Calculated properties

| Crystal | Symmetry | Case | Theory | Remark | Electron affinity [eV] |
|---|---|---|---|---|---|
| CoTeMoO6 | - | neutral vacant O site (1-fold site) in a sheet, 36-atom supercell | HISS | not the ground state; doubtful | 4.4 |
| Mg3SSe2 | Immm, no. 71 | (100) surface plane, 9.5 Å thick film | GGA-PBEsol | - | 3.9 |
| Zn2TaN3 (zinc tantalum nitride) | Cmc21, no. 36 | (100) surface plane, 4.9 Å thick film | HISS | - | 2.7 |
| WTiO4 | Pmc21 | (110) surface, 3.6 Å film | HSE12s+SOC | doubtful: this k-mesh is coarse for a metal | 4.0 |
| RbVO3 | Pbcm | (010) surface, 11.3 Å film | HSE06 hybrid DFT | doubtful: the run may have ended in a false, metastable or unconverged electronic or spin state | 2.7 |
| Zr3TiS8 | R-3m | sheet, 1 layer | r²SCAN+D3(BJ) | - | 5.6 |
| Ba2AuP | R-3m | (11-20) surface, 13.9 Å film | HSE06 hybrid DFT | - | 2.4 |
| orthorhombic magnesium tin nitride | - | (100) surface plane, 14.8 Å thick film | HSE06 hybrid DFT | - | 4.0 |